Simulation summary

| Compound | System | Functional | Remark | Segregation energy referenced to the identical defect in bulk WSi$_2$ (negative values favor segregation) [eV] |
|---|---|---|---|---|
| diffusion of the pair of substitutional As and a vacancy on Si sites along the coincidence interface of tetragonal WSi2(110) with Ti-terminated TiN(111) | domain-matched at 4:9 surface unit cells, 0.2° twist, TiN carrying strains of 1.2% and 0.4% | DFT (r2SCAN) | this method missed its lab check; an idealized interface | -1.05 |